* Ru_Si substitutional defect at the coincidence-site interface of tetragonal-phase MoSi$_2$(110) and Ta-terminated WC-structured TaN(0001), 0.71 nm² of interface per solute atom, surface cell ratio 4:9, relative rotation 0.1°, residual TaN strain 2.8% / 2.5%: r²SCAN (remark: this method missed its lab check; an idealized interface, with no sites tried inside the TaN; may not be fully relaxed; the host has moments that may be an artifact; the conductor would break within itself first) solute-induced change in the work of separation per solute atom in the Rice-Wang model, solute on the MoSi$_2$ side after fracture (negative = embrittling) -0.11 eV, segregation-induced change in W$_{sep}$ per unit area (solute staying on the MoSi$_2$ fracture surface) -0.02 J/m2
* amorphous indium-gallium oxide (1:1 In:Ga), metal with a share of the trapped electrons at an O vacancy (charge 0): r²SCAN (remark: such values missed their lab check, which had only other elements; a learned potential made the glass; some sites may ionize in a larger cell; some sites aren't minima in HSE06; some sites include a lasting rearrangement of the glass) mean magnitude of the ¹¹⁵In quadrupolar coupling constant C_Q over the 7 sites coordinated by 5 O 204 MHz
* an extra Pd atom in amorphous Ta40W35Si25, relaxed from the largest voids, mean over sites: r²SCAN (remark: this method missed its lab check; a learned potential made the glass; other atoms move most in some hops; the glass settled further at some sites; single hops understate the barrier to diffusion) minimum single-hop barrier 1.37 eV, transition-state solution energy for the easiest hop, relative to bulk palladium 1.54 eV
* gaseous Ag2(thd)2(PEt3)2 in the saturated vapor over solid Ag2(thd)2(PEt3)2, crystalline molecular solid, P$\bar{1}$ symmetry, primitive-cell Z = 2: PBE0-D4//rev-vdW-DF2 (remark: the same calculation in rev-vdW-DF2 missed its lab check on differences between like compounds; melting and decomposition are ignored; this method overstates metal-organics' vapor pressures, on average over tenfold; a very soft mode may overstate the entropy and pressure) amount fraction at the temperature at which the equilibrium vapour pressure is 1 Torr 0.0022
* the reactant complex of the gas-phase oxidative addition Ru(CO)4 + HBr → RuHBr(CO)4, singlet: PBE0-D3(BJ)//ωB97X-D3(BJ) (remark: not checked against measurements) H(298 K) − ΣH(free reactants, 298 K) -32.9 kJ/mol
* (001)-oriented polar orthorhombic Hf$_{0.5}$Zr$_{0.5}$O$_2$ (space group Pca2_1) between short-circuited titanium-terminated TiN(111) electrodes, 8 cation planes thick, ordered alloy, rock-salt TiN strained to fit the film, abrupt single-domain model, polarization counted from cubic fluorite, with 1/2 O removed and 1/2 N added for each outermost cation at its top interface, at the bottom electrode: PBEsol with a finer k-mesh on r2SCAN+rVV10 geometries (remark: the same calculation in r2SCAN+rVV10 missed its lab check; includes any change in the interface's bonding) change in the interfacial barrier E$_C$ − E$_F$ on ferroelectric switching (P away from minus toward the electrode) 0.50 eV
* SiO$_2$ on (001) silicon (model 3), Si dangling bond (backed by three Si, a centre of the Pb family) near the interface, 0.9 Å into the Si from interface 1, total charge 0, reaction: Si-H + HF → Si-F + H2: r2SCAN+rVV10 (remark: one path at one site in one model; the products have a lower arrangement; not checked against measurements) final-state energy relative to the isolated neutral passivated site and gas-phase HF -0.90 eV
* WF$_6$ on the α-cristobalite SiO$_2$(101) facet with 4.9 Si–H bonds per nm², molecular adsorbate, areal density 0.61 nm⁻²: r2SCAN+rVV10 adsorbate charge state from Bader charge analysis (net charge, electron gain negative) -0.02 e, vacuum level shift ΔE$_{vac}$ due to adsorption 0.01 eV
* amorphous oxide with a metal composition of In:Ga:Zn = 2:1:3, metal with a share of the trapped electrons at interstitial H (charge -1; with two electrons trapped on metals): r²SCAN (remark: such values missed their lab check, which had only other elements; a learned potential made the glass; some sites may ionize in a larger cell; some sites aren't minima in HSE06; most sites include a lasting rearrangement of the glass; most sites are probably less stable than at charge +1) mean magnitude of the ¹¹⁵In quadrupolar coupling constant C_Q over the 7 sites coordinated by 5 O 309 MHz
* Ru$_2$Al$_3$ (#139), unsupported 1.86-nm-thick nanosheet with (101) faces, made, [010] transport at 300 K, 31-atomic-layer slab with two Al-terminated surfaces, each cleaved 0.58 Å above the underlying Al layer: PBEsol + non-self-consistent spin-orbit coupling on rescaled r2SCAN geometries (remark: not checked against measurements) ballistic electrical conductance per unit width with a rigid -0.2 eV shift of the Fermi level 12.0 G₀/nm, ballistic electrical conductance per unit width with a rigid -0.1 eV shift of the Fermi level 14.4 G₀/nm, ballistic electrical conductance per unit width with a rigid +0.1 eV shift of the Fermi level 11.2 G₀/nm, ballistic electrical conductance per unit width with a rigid +0.2 eV shift of the Fermi level 9.67 G₀/nm
* reaction of the Ta$_2$O$_5$ model cluster TaO(OH)$_2$-OTaO(OH)$_2$ with two molecules of HF in water that breaks the Ta–O bond, pathway with the new ligand coordinating to the metal first, 3 additional explicit waters, preformed etchant complex at 1 mol/L: LC-ωPBE-D3(BJ)/SMD//B3LYP-D4 (remark: this method missed its lab check; includes the metal's uptake of water; the metal may hold too few waters; forms with a further bridge, which can be much lower, were left out) ΔG(separated reactants → Int3, 25 °C) with the bond unbroken and a new metal-bound group other than H₂O -152.2 kJ/mol
* the transition state of the gas-phase ligand exchange ZrF4 + SiH2Cl2 → ZrHF3 + SiHCl2F, singlet path, step 2 of 2: ωB97X-D3(BJ) absolute frequency of the imaginary mode 55 cm^-1, sum of Hirshfeld charges on the atoms of the first reactant -0.11 e
* GaSb (F-43m), in shear on (111) along [11-2], other stresses relaxed: r²SCAN Ga-Sb bond length (most elongated bond of this type) under a shear strain of 0% 2.657 angstrom, Ga-Sb bond length (most elongated bond of this type) under a shear strain of 1.4% 2.660 angstrom, Ga-Sb bond length (most elongated bond of this type) under a shear strain of 3.5% 2.665 angstrom, Ga-Sb bond length (most elongated bond of this type) under a shear strain of 7% 2.674 angstrom, Ga-Sb bond length (most elongated bond of this type) under a shear strain of 10.5% 2.683 angstrom, Ga-Sb bond length (most elongated bond of this type) under a shear strain of 14% 2.692 angstrom
* clean hexagonal La$_2$O$_3$(0001), surface O atom (bonded to 4 La; 1.0 Å below the adsorbate-free surface's top heavy atom) beside reacted acetylacetone (enol) (split into C5H7O2 (on La) and H (on O)), at a coverage of 0.83/nm²: PBEsol ΔSCF on r2SCAN+rVV10 geometries (remark: its lab check passed, but had no case like this; the substrate's O line converged slowly; other products may be lower; a little less sure, as it converged slowly) O 1s core-level shift with respect to the substrate line -0.13 eV
* [Ag(CH$_2$N$_5$)$_2$]⁻ in aqueous solution, linear, singlet, ligand bound by 2 ring N; ligand, in any protonation state: 5-aminotetrazolate: ωB97M-V/SMD//B3LYP-D4 with no outer waters highest occupied MO energy -8.633 eV, LUMO level (possibly a diffuse orbital) 1.050 eV, continuum-model energy of solvation -259.6 kJ/mol, μ about the COM 8.69 D
* (0001) face of beta-Si$_3$N$_4$ carrying 6.0 NH$_2$ and 6.0 NH groups per square nanometer, etch step (*N)2(*NH)ZrF + HF(g) + H2O(g) → (*N)2ZrF2···*NH2 + H2O(g) (HF adding across the Zr-N back bond (to *NH), with H2O as the proton's relay; Zr in place of the reacting Si atom; the site also has a dative bond to *NH), simulation cell of 1.50 nm²: HSE06-D3(BJ)//r2SCAN+rVV10 (remark: not checked against measurements; a proton is already shared or passed in the adsorbed state) total adsorption energy of the two co-adsorbed reactants (negative for exothermic adsorption) -1.33 eV
* the reactant complex of the gas-phase protolysis RhF6 + PH3 → Rh(PH2)F5 + HF, quartet: PW6B95-D3(BJ)//ωB97X-D3(BJ) (remark: not checked against measurements) H(298 K) − ΣH(free reactants, 298 K) -147.4 kJ/mol
* reaction 1/2 [Al(CH3)2Cl]2(g) + 1/4 [CuCl]4(g) → Cu(s) + Al(CH3)Cl2(g) + CH3(g): optB88-vdW//rev-vdW-DF2 (remark: this method missed its lab check, putting depositions too far uphill) ΔE$_{elec}$ of reaction 1.30 eV, Gibbs free energy of reaction at 200 °C and 1 bar partial pressure of each gas 0.30 eV, Gibbs free energy of reaction at 300 °C and 1 bar partial pressure of each gas 0.12 eV, Gibbs free energy of reaction at 400 °C and 1 bar partial pressure of each gas -0.06 eV
* amorphous indium-gallium oxide (1:5 In:Ga), In atom (with a share of the trapped electrons; neighbours O at 2.17, 2.22, 2.24, 2.31 and 2.31 Å; nearest metal Ga at 2.66 Å; 3.66 Å from the defect) at interstitial H (charge -1; as a hydroxyl; nearest metals Ga at 2.4 Å, Ga at 2.6 Å, Ga at 2.7 Å, Ga at 2.7 Å and Ga at 2.8 Å): r²SCAN (remark: such values missed their lab check, which had only other elements; a learned potential made the glass; metals trap two of the electrons, and in HSE06 such forms are almost never as stable as charge +1) ¹¹⁵In NMR quadrupolar coupling parameter C_Q -240 MHz, EFG tensor asymmetry 0.54
* zinc- and hafnium-codoped wurtzite AlN, with 8.33% and 8.33% of cation sites occupied, respectively, (0001) thin film, in-plane biaxial strain +1%, one Al$_{40}$Zn$_4$Hf$_4$N$_{48}$ quasirandom supercell, homogeneous ferroelectric switching along the path through the planar h-BN-like configuration: HSE06 on r2SCAN+rVV10 geometries (remark: not checked against measurements) polarization reversal barrier 292.7 meV per formula unit
* wurtzite aluminum nitride (#186), Li$_{\mathrm{Al}}$-Mg$_{\mathrm{Al}}$ associate, charge -1, spin 1, about Cs symmetry, nucleus: Al with 4 N at 1.84 to 1.90 Å, 3.87 Å from the atom with the most spin, mean of 2 alike: PBEsol on HSE06 geometries (remark: the isotropic part lacks core polarization) isotropic component of the aluminum-27 hyperfine interaction -10.2 MHz, ²⁷Al anisotropic hyperfine constant b (A∥ = a + 2b) 0.38 MHz
* amorphous GeS$_2$ with one added Li atom, q = +1 e, averaged over the simulation cells: PBEsol on r2SCAN geometries (remark: not checked against measurements; a learned potential made the glass; the guest binds to a flaw of the glass in some cells) E$_m$ (10 Å, from lowest-energy site) 0.34 eV
* bilayer of MoSiGeN4 (N-Si-N-Mo-N-Ge-N from the bottom) on WSi2N4 in AbBcBbA CbBaBbC stacking, stacking order: bottom → top, anions: uppercase, in-plane lattices: strained to match: DFT-LDA (remark: not checked against measurements) E$_{VBM}$ − E$_{vac}$ (top side) -5.823 eV, conduction band edge with respect to the vacuum level above the slab -4.498 eV
* In-doped Ru(10$\bar{1}$1) (one substitutional In in the topmost layer): r2SCAN+rVV10 on rescaled rev-vdW-DF2 geometries (remark: the same calculation in rev-vdW-DF2 missed its lab check on pure metals) ΔE$_{sub}$ (In from InH$_3$(g) − 3/2 H$_2$(g), Ru to Ru(s)) -3.69 eV, solute segregation energy (zero at the corresponding site 4.4 Å deep, negative where this site is more stable) -2.58 eV
* C-type scandia, Ag$_{\mathrm{i}}$, most stable configuration on the diffusion path: GGA-PBEsol (remark: a rival form or path lies close; not checked against measurements) relaxation volume for q = +1, E$_F$ at the VBM 14.2 Å³, Ω$_{rel}$ for q = +1 with E$_F$ at the conduction-band minimum 15.2 Å³
* BN (F-43m), N on B's site, charge +1, spin 1/2, about C3v symmetry, nucleus: N with 3 N at 1.46 Å, part of the defect, 2.03 Å from the atom with the most spin: DD-PBE0 on HSE06 geometries ¹⁴N isotropic hyperfine coupling constant 128 MHz, ¹⁴N anisotropic hyperfine constant b (A∥ = a + 2b) 19.0 MHz, C$_Q$(¹⁴N) -7.27 MHz, atomic spin population (Voronoi partitioning) 0.305 electrons
* (10$\bar{1}$0) LaCl$_3$ surface, reaction La* + Cl* + Hdmae(g) → La(dmae)* + HCl(g) (dmae = 2-dimethylaminoethoxide) at a top La atom (originally bonded to 8 Cl), surface area of 1.96 nm² per cell: rev-vdW-DF2//r2SCAN+rVV10 (remark: not checked against measurements) reaction energy for uptake of the ligand -0.28 eV
* an extra O atom in amorphous Ru80P20, mean over cells, at the most stable site: r²SCAN (remark: a most stable site has a host atom moved to another place, and a lower one may have been missed; a learned potential made the glass) distance from O to the nearest host atom 1.96 angstrom, O coordination number 4
* C diffusion along the Σ7 (321)[-111] symmetric tilt grain boundary in bcc Mo: RPBE (remark: the same calculation in r2SCAN missed its lab check) ΔE$_{seg}$ (reference: most stable solute site in bulk Mo, negative = segregation favored) -1.62 eV
* otherwise H-terminated Si(001)-2×1, band of the rock of GeH2 bonded to two Ge (mixed with the motion of the slab's own bonds; rock of GeH3 bonded to Ge; one mode per cell) at the reacting site after the step Ge2H6(g) → Ge2H5* + H* (at the two atoms of one dimer (bare Si and bare Ge)), in-plane cell area of 2.4 nm²: GGA-PBEsol (remark: not checked against measurements; the product may have lower forms; less sure, as it couples to atoms that were held; rough, from few k-points) absolute IR intensity A per cell (E ∥ surface, both directions summed) 5.7 km/mol
* the aqueous cleavage of the Si-H bond of Si(SiH3)3-H (a cluster model of silicon) by HF, no further explicit waters, etchant at 1 mol/L, direct path with no adduct: r2SCAN-D4/SMD//B3LYP-D4 (remark: this method missed its lab check) activation free energy at 25 °C (largest rise from the reactants or any earlier minimum) 162.8 kJ/mol, base-10 logarithm of the per-bond Eyring rate in s⁻¹ at 25 °C and an etchant concentration of 1 mol L⁻¹ -15.7
* the reaction 5 Ti(CH3)2Cp2(g) + 9 SiH2Cl2(g) → Ti5Si3(s) + 10 CpH(g) + 6 SiHCl3(g) + 10/3 CH3CH2CH3(g) + 8/3 H2(g): RPBE//rev-vdW-DF2 (remark: this method missed its lab check, putting depositions too far uphill) ΔE$_{elec}$ of reaction -2.35 eV, Gibbs free energy of reaction at 200 °C and 1 bar partial pressure of each gas -7.42 eV, Gibbs free energy of reaction at 300 °C and 1 bar partial pressure of each gas -8.51 eV, Gibbs free energy of reaction at 400 °C and 1 bar partial pressure of each gas -9.55 eV